Calculated properties

alpha-quartz SiO2 (space group P3221), C on O's site next to interstitial Cu, net spin 1 μB at charge 0 and 0 μB at charge -1, in a metastable form at charge -1 by DD-r2SCAN (remark: such values missed their lab check) => E_em^vert (e⁻ capture, initial q = 0) 2.07 eV, vertical photoionization energy for electron emission from charge state -1 4.20 eV, vertical PL energy, valence band hole captured by the defect at q = -1 6.38 eV, vertical valence-band-to-defect transition energy, initial charge 0 8.51 eV
cubic gallium(III) phosphide, H at an interstitial site, total magnetic moment 1 μB for q = 0 and 0 μB for q = -1, metastable configuration at q = 0 by r2SCAN meta-GGA (remark: one charge is never the lowest (negative U); such values missed their lab check) => emission FWHM at 0 K for electron capture in charge state 0 0.13 eV
GaN(0001) surface with 75% of the surface Ga sites terminated by OH and 25% by H2O, band of the O-H stretch of weakly hydrogen-bonded OH bonded to Ga (the higher in wavenumber of 2 such; one mode per cell), supercell cross-section 1.0 nm² by DFT (PBEsol) (remark: the slab has an unscreened polarization field; another conformer than in r2SCAN+rVV10) => harmonic frequency 3660 1/cm
single iridium solute atom on a substitutional site 4.6 Å below the (111) surface of platinum by BEEF-vdW on rescaled rev-vdW-DF2 geometries (remark: the same calculation in rev-vdW-DF2 missed its lab check on pure metals) => Ir_Pt defect formation energy with chemical potentials from solid Ir and solid Pt 0.24 eV
monoclinic HfO2 (space group P21/c), Nb on Hf's site next to Sr on Hf's site, charge -2, spin 1/2, about C1 symmetry, nucleus: Nb with 7 O at 1.93 to 2.32 Å, part of the defect and with the most spin by HSE06 hybrid DFT (remark: transition-metal guests' couplings missed their lab check; much of the isotropic part may be the PAW potential's error; the PAW potential put a test molecule's isotropic part far off; the orbital term is left out, and may be large) => isotropic part of the ⁹³Nb hyperfine tensor -264 MHz
clean NiAl(110) surface, ordered monolayer of the carboxylic acid C9H18O2 (R-COOH → RCOO* + ½ H2, R = octyl), 1-molecule cell, 4.33 molecules/nm² by rev-vdW-DF2 => number of tail bonds in the gauche conformation 0 per cell, mean molecule–substrate bond count 2 per molecule, average O–Al bond length (molecule–surface) 1.90 Å
Ru(CO)2(ads) → Ru(CO)(ads) + CO(ads) on mixed-terminated (Al/Ru) RuAl(110) by harmonic transition-state theory on rev-vdW-DF2 (remark: this method missed its lab check on barriers) => log10 k_fwd (s⁻¹) at 200 °C 9.3, log10 k_fwd (s⁻¹) at 300 °C 10.0, log10 k_fwd (s⁻¹) at 400 °C 10.5, log10 of the reverse rate constant in s⁻¹ at 300 °C, per site at unit coverages 12.1
hydrolytic cleavage of the germanium–oxygen bond of the GeO2 model compound Ge(OGeH3)2(OH)-OGeH3 by H2O in an aqueous medium, pure water, 3 explicit water molecules added, via the associative pathway by ωB97M-V/C-PCM//B3LYP-D4 (remark: this method missed its lab check) => Gibbs free energy barrier at 25 °C (largest rise from the reactants or any preceding minimum) 60.4 kJ mol⁻¹, common logarithm of the transition-state theory (TST) rate per bond per second in pure water at 25 °C 2.2